Calculated properties

NaBeP in P2₁3, No. 198 | r2SCANh | V/N: 17.3 Å3/atom